Computed values

r2SCAN meta-GGA run on zircon-type ScAsO₄ (space group #141), (100)-oriented surface finished: specific surface energy = 0.69 J/m2
r2SCAN meta-GGA run on Ca2P2Se6 (space group P21/c) finished: formation energy from the elements = -1.06 eV per atom
r2SCAN meta-GGA run on Mg₂Pt₃O₈ (space group #186) finished: volume = 11.4 A^3/atom
r2SCAN+rVV10 run on rock salt HoSe (space group #225) (remark: 4f levels left out) finished: calculated E_gap = 0.00 eV